Computed values

Task: estimate the r²SCAN result for the (101) surface plane of Cu5GeP (space group P4/mmm, no. 123) (remark: perhaps lowered by a distortion).
Answer: surface formation energy 0.92 J m⁻²

Task: estimate the r²SCAN result for Ba4In2Te2Se5 (space group Imm2, no. 44).
Answer: net spin moment 0.00 Bohr magnetons per atom

Task: estimate the r²SCAN result for the (51-1) surface plane of Ni5Ru2 (space group C2/c, no. 15).
Answer: work function φ 4.87 eV

Q: What does r²SCAN give for YHfN2 (space group R-3m)?
A: The compression modulus is 223 GPa.

Q: What does r²SCAN give for Fe3B2 (space group P4/mbm, no. 127)?
A: The net spin moment is 1.44 Bohr magnetons per atom.

Task: estimate the Boltzmann equation in r²SCAN+rVV10, with Hg's mass set to 65.4 result for Ag3Hg2In3Te8 (space group P-4) (temperature: 300, mass of: Hg, mass: 65.4).
Answer: relative weight of four-phonon processes in the scattering of heat-conducting phonons at room temperature after changing the mass of one atomic species (r2SCAN Boltzmann transport) 33.4 %, phonon mean free path at 50% cumulative lattice thermal conductivity at room temperature (BTE, r2SCAN, one element's mass changed) 52.5 nm, lattice thermal conductivity along the a axis at room temperature from the Boltzmann transport equation in r2SCAN with the atomic mass of one element changed 1.02 W/mK, κl,b (300 K, BTE, r2SCAN, mass substitution on one element) 1.02 W/mK and phonon thermal conductivity in the c direction at room temperature from the BTE with r2SCAN force constants and one element assigned a different mass 1.04 W/mK

Task: estimate the Boltzmann equation in r²SCAN+U, with Cr's mass set to 27 result for CuCr2O4 (space group I4_1/amd, no. 141) (temperature: 300, grain: 50, mass of: Cr, mass: 27.0) (remark: without scattering by spins).
Answer: orientation-averaged phonon thermal conductivity at room temperature from the Boltzmann transport equation using r²SCAN+U and a modified mass for one element 6.55 W/mK, κL along the highest-κL direction with one element's mass modified (BTE, r²SCAN+U, 300 K) 6.62 W/mK, lowest directional κL at room temperature (r2SCAN+U, phonon BTE, one element's mass altered) 6.40 W/mK, ratio of highest to lowest directional lattice thermal conductivity at room temperature from the Boltzmann transport equation with r2SCAN+U and a modified atomic mass for one element 1.04, directionally averaged lattice thermal conductivity of the isotopically pure crystal at room temperature from the Boltzmann transport equation using r²SCAN+U, with an altered atomic mass for one element 6.57 W/mK and κ_lat(300 K) along the a axis from the BTE with r2SCAN+U force constants and mass substitution on one element 6.62 W/mK

Q: What does HSE06+D3, of the electrons alone, at long wavelengths give for CdI2-type SiS2?
A: The birefringence δ is 0.495 and the refractive index (RI) is 2.521.

Q: What does the bands' velocities (r²SCAN, with PBEsol's spin-orbit correction) give for ZrTa3C4 (space group I4/mmm)?
A: The ħω_p (r2SCAN, incl. any SOC correction) is 6.96 eV.

Q: What does revTPSS give for Ta4CoC2 (space group Cmcm)?
A: The average volume per atom is 13.0 A^3/atom.

Task: estimate the r²SCAN+U result for Fe2AlO2(BO3) (space group Pbam, no. 55).
Answer: average volume per atom 9.5 A^3/atom

Task: estimate the r²SCAN result for Ta3O7F (space group Cmm2, no. 35) (temperature: 300).
Answer: r2SCAN-BTE phonon thermal conductivity at room temperature, maximised over all directions 12.73 W/mK, r2SCAN-BTE orientationally averaged lattice thermal conductivity at room temperature in the isotopically pure limit 8.09 W/mK, fractional four-phonon contribution to the inverse lifetime of heat-carrying phonons at room temperature from Boltzmann transport theory at the r2SCAN level 16.5 %, mean free path above which phonons carry half of the heat at room temperature (Boltzmann transport, r²SCAN) 13.7 nm, lattice thermal conductivity κa at room temperature from r2SCAN BTE calculations 5.79 W/mK and b-axis lattice thermal conductivity at room temperature from the Boltzmann transport equation with r2SCAN 5.73 W/mK